First-principles data

Sc-substituted polar orthorhombic HfO2 with Sc on 12.5% of cation sites and 3.12% of the O sites vacant to compensate it (epitaxially strained to the (111) plane of the polar phase at -2% biaxial strain, in its own lowest-energy orientation, single Hf28Sc4O62 SQS) was studied in r2SCAN meta-GGA (remark: not checked against measurements), where its shortest lattice parameter of the pseudocubic cell equals 5.021 Å, its intermediate pseudocubic lattice constant equals 5.049 Å and its longest cell edge in the pseudocubic setting equals 5.172 Å. (Y, Ta):HfO2, antipolar orthorhombic Pbca, Y/(all cations) = 6.25%, Ta/(all cations) = 6.25% (epitaxially strained to the (001) plane of the polar phase at +2% biaxial strain, in its own lowest-energy orientation, single Hf28Y2Ta2O64 SQS) was studied in DFT (PBEsol) (remark: not checked against measurements), where its shortest lattice parameter of the pseudocubic cell equals 4.925 Å, its intermediate pseudocubic lattice constant equals 5.130 Å and its longest cell edge in the pseudocubic setting equals 5.340 Å.